[optB88-vdW] GeBiSbTe4 (space group R3m), sheet, 2 layers (remark: doubtful): VBM depth below vacuum = 4.80 eV
[DFT-LDA] In2GaPAs2 (space group P3m1), (11-20) surface, 4.2 Å film: VBM depth below vacuum = 5.36 eV
[r2SCAN+rVV10] Cd1 I2 (space group R3m), atomically thin sheet, 3 layers: VBM depth below vacuum = 6.57 eV
[PBE0@PBE] Ca2Cl3Br (space group P-6m2), (11-20) surface, 9.4 Å film: VBM depth below vacuum = 7.43 eV
[HSE06@PBE] w-BN (space group P63mc), (10-10) surface, 13.2 Å film: VBM depth below vacuum = 7.30 eV
[PBE+D3(BJ)] HfSSe (space group P3m1), sheet, 2 layers: VBM depth below vacuum = 5.68 eV
[HSE03] (11-20)-oriented ordered Cd0.5Zn0.5S surface (space group R3m), 6.0 Å film: VBM depth below vacuum = 6.49 eV
[DFT (PBEsol)] Hf1 S3 (space group P21/m), atomically thin sheet, 3 layers: VBM depth below vacuum = 5.89 eV
[DFT (PBEsol)] In1 N1, film with its surfaces parallel to the (10-10) planes, about 12 Å thick, with Ga for the outermost In: VBM depth below vacuum = 5.48 eV
[DFT (PBEsol)] GeSSe, sheet (remark: doubtful): VBM depth below vacuum = 5.94 eV
[PBE0@PBE] (11-20)-oriented ordered Mg0.5Zn0.5S0.75Se0.25 surface (space group P3m1), 5.9 Å film: VBM depth below vacuum = 7.10 eV
[DFT-LDA] Cd1 Cl2 (space group R-3m), atomically thin sheet, 1 layer: VBM depth below vacuum = 7.93 eV